At the SevenNet-l3i5 (machine-learned potential) level, the CoNiB2(010) surface (space group Amm2) (film thickness 8.6 Å) shows a surface energy per unit area of 2.3 J/m^2.
At the LAK level, the Li4NH(001) surface (space group I4_1/a) (film thickness 9.8 Å) shows a valence band maximum below the vacuum level of 2.5 eV.